Simulation summary

Calculations on a Zn atom (bonded to 4 O; 3.13 Å from the defect) at an O vacancy holding one H (charge +1; as H on metal; the missing O was bonded to 1 Ga and 2 Zn; nearest metals Zn at 1.7 Å, Zn at 1.8 Å, Ga at 2.6 Å, Zn at 3.1 Å and Ga at 3.2 Å) in amorphous In-Ga-Zn oxide (In:Ga:Zn = 1:1:2) with r2SCAN (remark: not checked against measurements; a learned potential made the glass; without the cell's charged background, about 0.2 eV higher per unit of positive charge; with the core hole its sign may differ) yield an initial-state Zn 1s core-level shift (CLS) from the mean Zn binding energy in the defect-free film of -0.05 eV and a Zn 1s binding energy shift in the initial-state approximation, relative to the same atom without the defect of -0.05 eV.

Calculations on a Zn atom (bonded to 4 O; 3.78 Å from the defect) at an O vacancy holding one H (charge -1; as H on metal; the missing O was bonded to 2 In and 2 Zn; nearest metals Zn at 1.5 Å, In at 2.1 Å, In at 2.2 Å, Zn at 2.4 Å and In at 3.4 Å) in amorphous In-Ga-Zn oxide (In:Ga:Zn = 2:1:1) with r2SCAN (remark: not checked against measurements; a learned potential made the glass; it may ionize in a larger cell; metals trap two of the electrons, and in HSE06 such forms are almost never as stable as charge +1; without the cell's charged background, about 0.2 eV higher per unit of positive charge; with the core hole its sign may differ) yield an initial-state Zn 1s core-level shift (CLS) from the mean Zn binding energy in the defect-free film of 0.41 eV and a Zn 1s binding energy shift in the initial-state approximation, relative to the same atom without the defect of -0.12 eV.

With r2SCAN, we obtain for a Zn atom (bonded to 4 O and 1 H; to 5 O without the defect; 1.77 Å from the defect) at an O vacancy holding one H (charge -1; as H on metal; the missing O was bonded to 4 Zn; nearest metals Zn at 1.9 Å, Zn at 2.1 Å, Zn at 2.1 Å, Zn at 2.8 Å and Zn at 3.0 Å) in amorphous indium gallium zinc oxide with an atomic ratio of In:Ga:Zn = 1:1:4 (remark: not checked against measurements; a learned potential made the glass; it may ionize in a larger cell; metals trap two of the electrons, and in HSE06 such forms are almost never as stable as charge +1; without the cell's charged background, about 0.2 eV higher per unit of positive charge; with the core hole its sign may differ) an initial-state Zn 1s core-level shift (CLS) from the mean Zn binding energy in the defect-free film of 0.43 eV and a Zn 1s binding energy shift in the initial-state approximation, relative to the same atom without the defect of 0.41 eV.

Calculations on a Zn atom (bonded to 4 O; 3.94 Å from the defect) at interstitial H (charge -1; as a hydroxyl; nearest metals Zn at 2.3 Å, In at 2.5 Å, Ga at 2.6 Å, In at 2.8 Å and In at 3.4 Å) in amorphous In-Ga-Zn oxide (In:Ga:Zn = 3:2:1) with r2SCAN (remark: not checked against measurements; a learned potential made the glass; it may ionize in a larger cell; metals trap two of the electrons, and in HSE06 such forms are almost never as stable as charge +1; without the cell's charged background, about 0.2 eV higher per unit of positive charge; with the core hole its sign may differ) yield an initial-state Zn 1s core-level shift (CLS) from the mean Zn binding energy in the defect-free film of 0.33 eV and a Zn 1s binding energy shift in the initial-state approximation, relative to the same atom without the defect of 0.05 eV.

Calculations on a Zn atom (neighbours O at 1.93, 2.01 and 2.03 Å; H at 1.67 Å; nearest metal Zn at 2.74 Å; 1.67 Å from the defect) at an O vacancy holding one H (charge +1; as H on metal; the missing O was bonded to 1 In, 1 Ga and 2 Zn; nearest metals Zn at 2.0 Å, Zn at 2.0 Å, Ga at 2.2 Å, In at 2.9 Å and Zn at 3.1 Å) in amorphous indium gallium zinc oxide with an atomic ratio of In:Ga:Zn = 2:1:2 with r2SCAN (remark: not checked against measurements; a learned potential made the glass; includes a lasting rearrangement of the glass; without the cell's charged background, about 0.2 eV higher per unit of positive charge; with the core hole its sign may differ) yield an initial-state Zn 1s core-level shift (CLS) from the mean Zn binding energy in the defect-free film of 1.00 eV and a Zn 1s binding energy shift in the initial-state approximation, relative to the same atom without the defect of 0.81 eV.

With r2SCAN, we obtain for a Zn atom (bonded to 4 O; 2.89 Å from the defect) at interstitial H (charge -1; as H on metal; nearest metals In at 2.0 Å, In at 2.0 Å, Zn at 2.4 Å, Zn at 2.9 Å and In at 3.1 Å) in amorphous InGaZnO₄ with a low mass density of 5.53 g cm⁻³ (remark: not checked against measurements; a learned potential made the glass; usually not the lowest form at this charge; without the cell's charged background, about 0.2 eV higher per unit of positive charge; with the core hole its sign may differ) an initial-state Zn 1s core-level shift (CLS) from the mean Zn binding energy in the defect-free film of -0.33 eV and a Zn 1s binding energy shift in the initial-state approximation, relative to the same atom without the defect of -0.01 eV.

Calculations on a Zn atom (bonded to 4 O; 3.23 Å from the defect) at an O vacancy holding one H (charge +1; as H on metal; the missing O was bonded to 1 Ga and 2 Zn; nearest metals Ga at 1.8 Å, Zn at 2.0 Å, Zn at 2.3 Å, Zn at 2.9 Å and Zn at 3.2 Å) in amorphous In-Ga-Zn oxide (In:Ga:Zn = 5:1:3) with r2SCAN (remark: not checked against measurements; a learned potential made the glass; without the cell's charged background, about 0.2 eV higher per unit of positive charge; with the core hole its sign may differ) yield an initial-state Zn 1s core-level shift (CLS) from the mean Zn binding energy in the defect-free film of 0.16 eV and a Zn 1s binding energy shift in the initial-state approximation, relative to the same atom without the defect of -0.02 eV.

Calculations on a Zn atom (bonded to 5 O; to 4 O without the defect; 3.70 Å from the defect) at an O vacancy (charge 0; the missing O was bonded to 1 In and 2 Zn; nearest metals In at 1.2 Å, Zn at 2.3 Å, Zn at 2.4 Å, In at 3.0 Å and Zn at 3.1 Å) in amorphous In-Ga-Zn oxide (In:Ga:Zn = 2:1:3) with r2SCAN (remark: not checked against measurements; a learned potential made the glass; includes a lasting rearrangement of the glass; with the core hole its sign may differ) yield an initial-state Zn 1s core-level shift (CLS) from the mean Zn binding energy in the defect-free film of 0.05 eV and a Zn 1s binding energy shift in the initial-state approximation, relative to the same atom without the defect of 0.09 eV.

Calculations on a Zn atom (bonded to 5 O; 3.50 Å from the defect) at an O vacancy holding one H (charge +1; as H on metal; the missing O was bonded to 3 In; nearest metals In at 2.1 Å, In at 2.3 Å, In at 2.5 Å, In at 3.1 Å and In at 3.2 Å) in amorphous In-Zn mixed oxide with a molar In-to-Zn ratio of 5:1 with r2SCAN (remark: not checked against measurements; a learned potential made the glass; without the cell's charged background, about 0.2 eV higher per unit of positive charge; with the core hole its sign may differ) yield an initial-state Zn 1s core-level shift (CLS) from the mean Zn binding energy in the defect-free film of -0.10 eV and a Zn 1s binding energy shift in the initial-state approximation, relative to the same atom without the defect of 0.01 eV.

With r2SCAN, we obtain for a Zn atom (bonded to 5 O; to 4 O without the defect; 3.72 Å from the defect) at an O vacancy holding one H (charge +1; as H on metal; the missing O was bonded to 2 In and 1 Zn; nearest metals In at 1.8 Å, Zn at 1.9 Å, In at 2.1 Å, In at 3.3 Å and Zn at 3.4 Å) in amorphous indium gallium zinc oxide with an atomic ratio of In:Ga:Zn = 3:1:1 (remark: not checked against measurements; a learned potential made the glass; includes a lasting rearrangement of the glass; without the cell's charged background, about 0.2 eV higher per unit of positive charge; with the core hole its sign may differ) an initial-state Zn 1s core-level shift (CLS) from the mean Zn binding energy in the defect-free film of -0.12 eV and a Zn 1s binding energy shift in the initial-state approximation, relative to the same atom without the defect of 0.04 eV.

Calculations on a Zn atom (bonded to 4 O; 2.89 Å from the defect) at interstitial H (charge -1; as a hydroxyl; nearest metals Zn at 2.4 Å, Zn at 2.4 Å, Zn at 2.6 Å, In at 2.6 Å and In at 2.7 Å) in amorphous indium gallium zinc oxide with an atomic ratio of In:Ga:Zn = 3:1:2 with r2SCAN (remark: not checked against measurements; a learned potential made the glass; it may ionize in a larger cell; metals trap two of the electrons, and in HSE06 such forms are almost never as stable as charge +1; without the cell's charged background, about 0.2 eV higher per unit of positive charge; with the core hole its sign may differ) yield an initial-state Zn 1s core-level shift (CLS) from the mean Zn binding energy in the defect-free film of 0.74 eV and a Zn 1s binding energy shift in the initial-state approximation, relative to the same atom without the defect of 0.07 eV.

With r2SCAN, we obtain for a Zn atom (bonded to 4 O; 3.28 Å from the defect) at an O vacancy holding two H (charge +2; as one H on metal and a hydroxyl; the missing O was bonded to 1 In and 3 Zn; nearest metals Zn at 1.9 Å, Zn at 2.2 Å, In at 2.3 Å, Zn at 2.8 Å and Zn at 3.1 Å) in amorphous In-Zn mixed oxide with a molar In-to-Zn ratio of 1:5 (remark: not checked against measurements; a learned potential made the glass; without the cell's charged background, about 0.2 eV higher per unit of positive charge; with the core hole its sign may differ) an initial-state Zn 1s core-level shift (CLS) from the mean Zn binding energy in the defect-free film of 0.26 eV and a Zn 1s binding energy shift in the initial-state approximation, relative to the same atom without the defect of -0.11 eV.

With r2SCAN, we obtain for a Zn atom (bonded to 3 O; to 4 O without the defect; 2.56 Å from the defect) at an O vacancy holding one H (charge +1; as H on metal; the missing O was bonded to 2 In and 2 Zn; nearest metals In at 2.1 Å, Zn at 2.2 Å, Zn at 2.6 Å, In at 2.6 Å and Zn at 3.3 Å) in amorphous In-Zn oxide (In:Zn = 2:1) (remark: not checked against measurements; a learned potential made the glass; without the cell's charged background, about 0.2 eV higher per unit of positive charge; with the core hole its sign may differ) an initial-state Zn 1s core-level shift (CLS) from the mean Zn binding energy in the defect-free film of 0.70 eV and a Zn 1s binding energy shift in the initial-state approximation, relative to the same atom without the defect of 0.78 eV.

Calculations on a Zn atom (bonded to 4 O; 3.76 Å from the defect) at an O vacancy (charge +2; the missing O was bonded to 2 In and 1 Ga; nearest metals In at 2.0 Å, In at 2.2 Å, Ga at 2.3 Å, In at 3.6 Å and Zn at 3.8 Å) in amorphous indium gallium zinc oxide with an atomic ratio of In:Ga:Zn = 10:1:1 with r2SCAN (remark: not checked against measurements; a learned potential made the glass; includes a lasting rearrangement of the glass; without the cell's charged background, about 0.2 eV higher per unit of positive charge; with the core hole its sign may differ) yield an initial-state Zn 1s core-level shift (CLS) from the mean Zn binding energy in the defect-free film of -0.23 eV and a Zn 1s binding energy shift in the initial-state approximation, relative to the same atom without the defect of 0.00 eV.

Calculations on a Zn atom (bonded to 3 O; to 4 O without the defect; 1.88 Å from the defect) at an O vacancy (charge 0; the missing O was bonded to 1 In and 3 Zn; nearest metals Zn at 1.7 Å, Zn at 1.9 Å, In at 2.2 Å, Zn at 2.4 Å and Zn at 3.1 Å) in amorphous In-Zn mixed oxide with a molar In-to-Zn ratio of 1:3 with r2SCAN (remark: not checked against measurements; a learned potential made the glass; it may ionize in a larger cell; with the core hole its sign may differ) yield an initial-state Zn 1s core-level shift (CLS) from the mean Zn binding energy in the defect-free film of 0.36 eV and a Zn 1s binding energy shift in the initial-state approximation, relative to the same atom without the defect of 0.51 eV.

Calculations on a Zn atom (bonded to 5 O; 3.61 Å from the defect) at an O vacancy holding two H (charge +2; as one H on metal and a hydroxyl; the missing O was bonded to 2 In and 2 Zn; nearest metals Zn at 1.9 Å, In at 2.0 Å, In at 2.3 Å, Zn at 3.0 Å and Zn at 3.5 Å) in amorphous In-Zn mixed oxide with a molar In-to-Zn ratio of 1:2 with r2SCAN (remark: not checked against measurements; a learned potential made the glass; without the cell's charged background, about 0.2 eV higher per unit of positive charge; with the core hole its sign may differ) yield an initial-state Zn 1s core-level shift (CLS) from the mean Zn binding energy in the defect-free film of 0.03 eV and a Zn 1s binding energy shift in the initial-state approximation, relative to the same atom without the defect of 0.06 eV.